Calculated properties

Al$_2$Y intermetallic in Fd$\bar{3}$m, cubic, interstitial Y by r²SCAN (remark: not checked against measurements; its lowest form is Y on Al's site plus Al interstitial; a lower path may exist) -> migration volume -7.2 Å³, ν$_0$ (Vineyard) 9.1 THz, imaginary mode frequency at the transition state (absolute value) 2.0 THz